First-principles data

| formula | symmetry | method | remark | result |
|---|---|---|---|---|
| TiSe5 | Cmcm, no. 63 | r2SCAN+D4 | only rough, in a semimetal | second-highest principal plasma energy divided by the highest 0.57 |
| Ti3SiN2 | P63/mmc | r²SCAN | - | second-highest principal plasma energy divided by the highest 1; flat-surface solar absorptance 35 %; visible light transmission (VLT) at 10 nm film thickness 24 %; localised surface plasmon Q factor (−ε1/ε2) for 633 nm light 0.62; power reflection coefficient at 633 nm 69 %; variation of reflectance R with polarisation at 633 nm 1 points |
| SrCoGa4 | Pmma, no. 51 | r²SCAN | - | second-highest principal plasma energy divided by the highest 0.90; flat-surface solar absorptance 44 %; visible light transmission (VLT) at 200 nm film thickness 0.00 %; localised surface plasmon Q factor (−ε1/ε2) for 555 nm light 0.00; power reflection coefficient at 555 nm 56 %; variation of reflectance R with polarisation at 555 nm 10 points |
| Ba4Ir3C5 | C2/m | r²SCAN | - | second-highest principal plasma energy divided by the highest 0.68; flat-surface solar absorptance 62 %; visible light transmission (VLT) at 200 nm film thickness 0.00 %; localised surface plasmon Q factor (−ε1/ε2) for 555 nm light 0.00; power reflection coefficient at 555 nm 34 %; variation of reflectance R with polarisation at 555 nm 15 points |
| Nb2W3 | I4/mmm, no. 139 | r2SCAN+rVV10 | - | second-highest principal plasma energy divided by the highest 1; flat-surface solar absorptance 35 %; visible light transmission (VLT) at 10 nm film thickness 19 %; localised surface plasmon Q factor (−ε1/ε2) for 633 nm light 0.13; power reflection coefficient at 633 nm 59 %; variation of reflectance R with polarisation at 633 nm 0 points |
| Ba2ZnIn7 | P4mm, no. 99 | r2SCAN+rVV10 | - | second-highest principal plasma energy divided by the highest 1; flat-surface solar absorptance 38 %; visible light transmission (VLT) at 10 nm film thickness 16 %; localised surface plasmon Q factor (−ε1/ε2) for 633 nm light 0.00; power reflection coefficient at 633 nm 58 %; variation of reflectance R with polarisation at 633 nm 0 points |
| antiperovskite Y3AlC | - | r²SCAN | only rough, in a semimetal | second-highest principal plasma energy divided by the highest 1 |
| Mg4Zr3 | R-3m, no. 166 | r²SCAN | - | second-highest principal plasma energy divided by the highest 1; flat-surface solar absorptance 27 %; visible light transmission (VLT) at 10 nm film thickness 21 %; localised surface plasmon Q factor (−ε1/ε2) for 633 nm light 0.79; power reflection coefficient at 633 nm 74 %; variation of reflectance R with polarisation at 633 nm 4 points |
| ZrCu5 | F-43m, no. 216 | r²SCAN | - | second-highest principal plasma energy divided by the highest 1; flat-surface solar absorptance 38 %; visible light transmission (VLT) at 10 nm film thickness 22 %; localised surface plasmon Q factor (−ε1/ε2) for 633 nm light 0.16; power reflection coefficient at 633 nm 61 %; variation of reflectance R with polarisation at 633 nm 0 points |
| MnNi4 | I4/m, no. 87 | r²SCAN | - | second-highest principal plasma energy divided by the highest 0.97; flat-surface solar absorptance 33 %; visible light transmission (VLT) at 10 nm film thickness 20 %; localised surface plasmon Q factor (−ε1/ε2) for 300 nm light 0.394; power reflection coefficient at 300 nm 48 %; variation of reflectance R with polarisation at 300 nm 0 points |
| Cs6SiS4 | P63mc, no. 186 | r2SCAN+rVV10 | - | second-highest principal plasma energy divided by the highest 1; flat-surface solar absorptance 85 %; visible light transmission (VLT) at 10 nm film thickness 86 %; localised surface plasmon Q factor (−ε1/ε2) for 633 nm light 0.00; power reflection coefficient at 633 nm 10 %; variation of reflectance R with polarisation at 633 nm 3 points |
| Sb2S | P-3m1, no. 164 | r2SCAN+D4 | only rough, in a semimetal | second-highest principal plasma energy divided by the highest 1 |